Simulation summary

AlFeSr2PO3 (space group P4/nmm, #129), double counting: following, kelvin: 600 by PBEsol+DMFT at 600 K -> DMFT magnetic-ion character of the band-edge states (lesser of the two edge values, 0 if there is no gap or a broad band defines it) 0.00 %
spinel nickel germanate, double counting: following, kelvin: 600 by r²SCAN+DMFT at 600 K -> DMFT magnetic-ion character of the band-edge states (lesser of the two edge values, 0 if there is no gap or a broad band defines it) 0.00 %
Mn2Sr2O5 (space group Pbam, #55), double counting: following, kelvin: 600 by r²SCAN+DMFT at 600 K -> DMFT magnetic-ion character of the band-edge states (lesser of the two edge values, 0 if there is no gap or a broad band defines it) 68 %
rock-salt nickel monoxide, double counting: following, kelvin: 600 by r²SCAN+DMFT at 600 K -> DMFT magnetic-ion character of the band-edge states (lesser of the two edge values, 0 if there is no gap or a broad band defines it) 0.00 %
Ti3Mn (space group Fm-3m), double counting: fixed, kelvin: 600 by r²SCAN+DMFT at 600 K with a fixed double counting -> DMFT magnetic-ion character of the band-edge states (lesser of the two edge values, 0 if there is no gap or a broad band defines it) 0.00 %
vanadium monoxide (space group Pmmn, #59), double counting: following, kelvin: 600 by r²SCAN+DMFT at 600 K -> DMFT magnetic-ion character of the band-edge states (lesser of the two edge values, 0 if there is no gap or a broad band defines it) 92 %